First-principles data

Crystal  System  Method  Remark  Result
α-cristobalite SiO2(101) with 4.9 single silanols per nm²  band of the O-H stretch of weakly hydrogen-bonded OH bonded to Mg and Si (one mode per cell) at the reacting site after the step Mg-O-H* + Hf(NMe2)4 → Mg-O-Hf(NMe2)3* + HNMe2 (earlier: MgCp2 binds at O-H and loses Cp as CpH, then H2O replaces the grafted group's Cp with OH, releasing CpH), 1.6 nm² cell  r²SCAN+rVV10  the product may have lower forms  mean bond length ⟨r⟩ of the stretching bonds 0.971 Å; k∥ (Cartesian, interatomic, along the bond) 46.0 eV/Å²; hydrogen-to-oxygen distance in the hydrogen bond 2.39 Å
Ir(111) (clean)  band of the antisymmetric B-F stretch of F bonded to B (one mode per cell) at the reacting site before the step F* + BF2* → BF3 (earlier: BF3 dissociates at its bond to F), 1.0 nm² cell  rev-vdW-DF2  -  mean bond length ⟨r⟩ of the stretching bonds 1.334 Å
amorphous InGaZnO4 surface carrying 6.9 × 10¹⁴ OH/cm²  band of the Ga-O stretch of O bonded to two Ga and In (mixed with the In-O stretch of O bonded to two Ga and In; one mode per cell) at the reacting site after the step O-GaMe2* + H2O → O-GaMe(OH)* + CH4 (earlier: GaMe3 binds at O-H and loses Me as CH4), 1.2 nm² cell  r²SCAN+rVV10  one small patch, and a learned potential made the glass; the product may have lower forms  mean bond length ⟨r⟩ of the stretching bonds 1.882 Å; k∥ (Cartesian, interatomic, along the bond) 10.3 eV/Å²; relative weight of the specified vibration in the band 33 %
hydroxyl-covered (0001) face of alpha-Al2O3 with 15.3 bridged OH groups/nm²  band of the Mo-F stretch of F bonded to Mo (the lower in wavenumber of 2 such; one mode per cell) at the reacting site after the step O-H* + MoF6 → O-MoF5* + HF, 1.4 nm² cell  r²SCAN+rVV10  the product may have lower forms  mean bond length ⟨r⟩ of the stretching bonds 1.891 Å; k∥ (Cartesian, interatomic, along the bond) 17.9 eV/Å²
hydroxylated monoclinic HfO2(001), with 7.6 bridging OH per nm²  band of the Hf-Cl stretch of Cl bonded to Hf (the lower in wavenumber of 2 such; one mode per cell) at the reacting site before the step O-H* + O-HfCl3* → (O)2HfCl2* + HCl (earlier: HfCl4 binds at O-H and loses Cl as HCl; one surface proton had also moved), 1.1 nm² cell  rev-vdW-DF2  -  mean bond length ⟨r⟩ of the stretching bonds 2.422 Å
Mo(110) (clean)  band of the antisymmetric C-H stretch of CH3 bonded to three Mo (the lower in wavenumber of 2 such; one mode per cell) at the reacting site after the step NMe2* → NMe* + CH3* (earlier: NMe2 is adsorbed alone), 1.1 nm² cell  r²SCAN+rVV10  the product may have lower forms  mean bond length ⟨r⟩ of the stretching bonds 1.121 Å; k∥ (Cartesian, interatomic, along the bond) 23.7 eV/Å²
(10-10) surface of AlN with one OH group bonded to each outermost aluminum and one hydrogen atom to each outermost nitrogen  band of the O-H stretch of weakly hydrogen-bonded OH bonded to Al (4 modes per cell) at the reacting site before the step O-H* + MoO2Cl2 → O-MoO2Cl* + HCl, 0.9 nm² cell  rev-vdW-DF2  -  mean bond length ⟨r⟩ of the stretching bonds 0.976 Å
Ru(0001) (clean)  band of the C-H stretch of CH3 bonded to Ru and Si (the higher in wavenumber of 2 such; 2 modes per cell) at the reacting site after the step SiHMe3 → SiMe3* + H*, 1.0 nm² cell  GGA-PBEsol  the product may have lower forms  mean bond length ⟨r⟩ of the stretching bonds 1.103 Å
otherwise clean silicon(001)-2×1 with a top layer of germanium  band of the symmetric Ge-Si stretch of SiH2 bonded to two Ge (one mode per cell) at the reacting site before the step SiH2* → SiH* + H* (bridging neighbouring atoms of two dimers in one row (Ge and Ge)), 2.4 nm² cell  GGA-PBEsol  -  mean bond length ⟨r⟩ of the stretching bonds 2.448 Å
hydroxylated monoclinic ZrO2(-111), with 4.5 bridging OH per nm²  band of the O-H stretch of OH bonded to Hf and two Zr (one mode per cell) at the reacting site before the step O-HfCl3* + H2O → O-HfCl2(OH)* + HCl (earlier: HfCl4 binds at O-H and loses Cl as HCl), 1.3 nm² cell  GGA-PBEsol  -  mean bond length ⟨r⟩ of the stretching bonds 0.978 Å